DFT results

12-cation-layer unsupported (110) slab of anatase TiO$_{2}$ (space group I41/amd), bare / r²SCAN on r²SCAN+rVV10 geometries (remark: not checked against measurements) / γ$_{surf}$ (mean of both faces) 1.33 J/m2 / magnitude of the vacuum potential step across the slab 0.01 eV
a free-standing (001) film of 5 cation layers cut from monoclinic (P21/c) ZrO2, bare / r²SCAN on r²SCAN+rVV10 geometries (remark: not checked against measurements) / γ$_{surf}$ (mean of both faces) 1.57 J/m2 / relative energy ΔE referenced to monoclinic P21/c bulk 526.9 meV per cation / magnitude of the vacuum potential step across the slab 0.02 eV
MoSi$_{2}$(112) surface (space group No. 139), outer planes as cut: Si/Mo/Si/Si at depths of 0.0/0.6/1.3/2.0 Å, axes: 3.2 × 3.2 × 7.9 Å / r²SCAN+rVV10//rev-vdW-DF2 (remark: not checked against measurements) / γ$_{surf}$ 2.82 J/m2
a free-standing (100) film of 6 cation layers cut from antipolar orthorhombic (Pbca) HfO2, indexed on a 10.0 × 5.2 × 5.0 Å cell, with 1 × (3 O replaced by 2 N) on each face per 26 Å² cell / HSE06 on r²SCAN+rVV10 geometries (remark: not checked against measurements) / γ$_{surf}$ (mean of both faces, relative to the crystal and free NH3 and H2O at 0 K) 4.72 J/m2 / E$_{rel}$ w.r.t. bulk monoclinic P21/c, NH$_{3}$(g) and H$_{2}$O(g) at 0 K 1349.4 meV per cation / energy of the parent bulk crystal relative to the bulk monoclinic (P21/c) phase 57.8 meV per cation / ΔE per 3 O → 2 N substitution (vs. bare film, NH$_{3}$ in, H$_{2}$O out, negative if favorable) 4.548 eV / magnitude of the vacuum potential step across the slab 0.00 eV / change in ionization potential relative to the bare film (from the bulk VBM, averaged over both surfaces) -0.32 eV
Mo(322) surface (space group No. 229), unreconstructed, vicinal to (211) / DFT (PBEsol) (remark: not checked against measurements) / γ$_{surf}$ 3.39 J/m2 [measured: Mo (Im-3m): mean surface energy = 1.96 J/m² (at melting point)]
m-Hf$_{0.5}$Zr$_{0.5}$O$_{2}$ (010) slab in vacuum (P21/c, 6 cation layers), Hf and Zr in alternate planes, with 1 × (O replaced by 2 Cl) on each face per 27 Å² cell / r²SCAN+rVV10 (remark: not checked against measurements) / γ$_{surf}$ (mean of both faces, relative to the crystal and free HCl and H2O at 0 K) 1.25 J/m2 / E$_{rel}$ w.r.t. bulk monoclinic P21/c, HCl(g) and H$_{2}$O(g) at 0 K 344.7 meV per cation / total-energy change per oxygen atom of the bare film replaced by 2 Cl, with uptake of HCl and release of H$_{2}$O (exothermic if negative) -0.730 eV / magnitude of the vacuum potential step across the slab 0.40 eV / change in ionization potential relative to the bare film (from the bulk VBM, averaged over both surfaces) 0.20 eV
ScAl$_{3}$(111) surface (space group No. 221) / r²SCAN+rVV10//rev-vdW-DF2 (remark: not checked against measurements) / γ$_{surf}$ 1.51 J/m2
Pt(111) surface (space group No. 225), unreconstructed / LDA on rescaled PBEsol geometries (remark: not checked against measurements) / γ$_{surf}$ 1.99 J/m2 [measured: Pt (Fm-3m): mean surface energy = 2.28 J/m² (polycrystal)]
freestanding (101)-oriented rutile SnO$_{2}$ (P42/mnm) film 6 cation layers thick, in-plane lattice relaxed, with areas as cut, bare / PBEsol on r²SCAN+rVV10 geometries (remark: not checked against measurements) / γ$_{surf}$ (mean of both faces) 1.54 J/m2 / total energy minus that of the bulk rutile (P42/mnm) phase 437.0 meV per cation / magnitude of the vacuum potential step across the slab 0.00 eV
a free-standing (01-11) film of 6 cation layers cut from hexagonal (P-3m1) La2O3, indexed on a 3.9 × 3.9 × 6.1 Å cell, 2×1 cell, with 3 HCl taken up on each face per 55 Å² cell / PBEsol on r²SCAN+rVV10 geometries (remark: not checked against measurements) / γ$_{surf}$ (mean of both faces, relative to the crystal and free HCl at 0 K) -0.80 J/m2 / energy relative to the bulk hexagonal (P-3m1) phase and free HCl at 0 K -228.8 meV per cation / total-energy change on adsorption per HCl added to the pristine slab (negative if stabilizing) -1.735 eV
Al3Ta (space group I4/mmm), (101) surface, outer planes as cut: Al/Al/Ta/Al at depths of 0.0/0.9/1.8/2.6 Å, axes: 3.8 × 3.8 × 8.6 Å / optB88-vdW//rev-vdW-DF2 (remark: not checked against measurements) / γ$_{surf}$ (at mid-range chemical potentials) 1.84 J/m2
NiAl (space group Pm-3m), (5 5 -1) surface, unreconstructed, vicinal to (110), second lowest-energy edge termination in PBEsol at midway chemical potentials, whose least coordinated atom is Ni with 7 neighbours, with 0.5 fewer Al atoms per period than the crystal and its terraces would have / DFT (PBEsol) (remark: not checked against measurements) / γ$_{surf}$ (chemical potentials midway between the pure elements' limits) 2.04 J/m2
Al (space group Fm-3m), (223) surface, unreconstructed, vicinal to (111) / RPBE on rescaled PBEsol geometries (remark: not checked against measurements) / γ$_{surf}$ 0.84 J/m2 [measured: Al (fcc, Fm-3m): mean surface energy = 1.1 J/m²]
CoSi$_{2}$(223) surface, fluorite structure, unreconstructed, terrace ending in a whole Si-Co-Si layer, vicinal to (111), second lowest-energy edge termination in PBEsol at midway chemical potentials, whose least coordinated atom is Si with 5 neighbours, stoichiometric / RPBE on rescaled PBEsol geometries (remark: not checked against measurements) / γ$_{surf}$ 1.58 J/m2
RhSi (space group Pnma), (101) surface, outer planes as cut: Si/Si/Si/Si at depths of 0.0/0.5/1.6/2.0 Å, axes: 5.6 × 3.1 × 6.4 Å / optB88-vdW//rev-vdW-DF2 (remark: not checked against measurements; the surface reconstructs far from this termination) / γ$_{surf}$ (at mid-range chemical potentials) 2.60 J/m2
a free-standing (001) film of 6 cation layers cut from θ (C2/m) Al2O3, indexed on a 11.8 × 2.9 × 5.6 Å cell, 2×1 cell, with 1 H2O taken up on each face per 34 Å² cell / r²SCAN on r²SCAN+rVV10 geometries (remark: the same calculation in r2SCAN+rVV10 missed its lab check) / γ$_{surf}$ (mean of both faces, relative to the crystal and free H2O at 0 K) 0.84 J/m2 / total-energy change on adsorption per H$_{2}$O added to the pristine slab (negative if stabilizing) -3.560 eV
Al$_{3}$Zr(101) surface (space group No. 139), outer planes as cut: Zr/Al/Al/Al at depths of 0.0/0.5/1.0/1.5 Å, axes: 4.0 × 4.0 × 17.3 Å / rev-vdW-DF2 (remark: not checked against measurements) / γ$_{surf}$ (at mid-range chemical potentials) 2.18 J/m2 / γ$_{surf}$ (Al-poor limit) 2.14 J/m2 / γ$_{surf}$ (Al-rich limit) 2.22 J/m2